Calculated properties

compound & symmetry & functional & result \\
\hline
Cs8PI5 & I-4 & r2SCAN+rVV10 & volume 49.5 Å³/atom \\
TaMgLaSrO6 & F-43m & r2SCAN & theoretical band-gap energy 3.82 eV \\
TlCuF3 & I4/mcm & r2SCAN+U & volume 14.3 Å³/atom \\
Pt2CuSn & I4/mmm & r2SCAN & imaginary dielectric function ε2 (interband only) at 3 eV 15; imaginary dielectric function ε2 (interband only) at 5 eV 6.8 \\
ZrScSeS & R3m & r2SCAN & bare intraband plasma frequency ħω_p 3.83 eV; minimum Drude plasma frequency over polarization directions 3.48 eV; lowest volume plasmon energy Ep 19.79 eV; plasmonic figure of merit −ε′/ε″ at 633 nm 0.23; solar absorptance αs (opaque) 45 %; luminous transmittance of a 10 nm thick film 34 % \\
Cs2GaVF6 & R-3m & r2SCAN+U & ΔHf -2.87 eV atom⁻¹ \\
Mg(HSO4)2 & P21/c & r2SCAN & incompressibility 37 GPa \\
Sn2NiY & Cmcm & r2SCAN & mean interband ε″ (800–2500 nm) 22 \\
HfTe & P4/nmm & r2SCAN+rVV10 & real permittivity ε′ at 633 nm 12; ε″(633 nm) 12 \\
RbInS2O8 & C2/m & r2SCAN shifted to the HSE06 gap & threshold energy for direct absorption of 1 per micrometer 6.74 eV; theoretical onset–gap separation (E_onset − E_gap) 0.72 eV; threshold energy for direct absorption of 10 per micrometer 7.01 eV; direct optical absorption coefficient α at λ = 589 nm 0.00 per μm; ideal solar cell efficiency η (thickness L = 0.5 μm, direct absorption) 0.0 % \\
MgHg2S3 & Imm2 & r2SCAN+rVV10 & shear elastic modulus 15.3 GPa; Young modulus 42.4 GPa; Poisson coefficient 0.38; density 5.90 g cm⁻³; incompressibility K 61.2 GPa; universal anisotropic index 1.4 \\
Rb6NbI12 & R-3 & r2SCAN+rVV10 & DOS at the Fermi level 0.76 per eV per atom \\